Simulation summary

Crystal, Space group, Functional, Volume-normalized absorption cross section of a small nanosphere in water (400–700 nm) [μm²/μm³], Volume-normalized absorption cross section of a small nanosphere in water (700–1350 nm) [μm²/μm³]
NaAu2, Fd-3m, DFT (r2SCAN), 29, 3.7
Au2Al2Sn, I4/mmm, DFT (r2SCAN), 11, 3.0
AlCa2Ge4Pt3, P-4m2, DFT (r2SCAN), 22, 7.0
AlPt2Si, P4mm, DFT (r2SCAN), 11, 6.8